Calculated properties

crystal, space group, case, theory, result
rhombohedral BiCl6LiMg, #146, "gap: HSE06, wavelength: 589, thickness: 500", "r2SCAN+rVV10 with independent particles and HSE06's gap, at 589 nm", "refractive index at 589 nm, if that lies below the direct gap 1.98; birefringence at 589 nm, if that lies below the direct gap 0.089"
hexagonal As4CsFO6, #191, -, HSE06+D3, formation energy -1.41 eV per atom